When monoclinic CuBa$_{2}$TeO$_{6}$ (space group #12) is calculated with DFT (LDA) (remark: the highest of several in any direction), the LO(Γ) frequency is 681 cm-1.

When rocksalt VN is calculated with AM05, the total magnetic moment per atom is 0.0 μ_B/atom.

When monoclinic Ga$_{2}$SrO$_{4}$ (space group #14) is calculated with r²SCAN0, the static dielectric constant is 9. In the lab, it shows a static permittivity of 9.2 (ceramic, microwave frequency, sintered at 1275 C).

We ran revPBE+D3 on NaCl-type LiBr and found that its E$_{form}$ is -1.6 eV atom⁻¹. When it is measured, the formation enthalpy is -350.2 kJ/mol (298 K).